First-principles data

V7Pt (I4/mmm), W substituting for V (next to 4 Pt and 10 V), 1 in 28 by r2SCAN+SOC -> substitution energy 0.2 eV
MnCo2CuN (#10), chromium replacing copper, on 1 of 6 sublattice sites by DFT-r2SCAN -> substitution energy 1.1 eV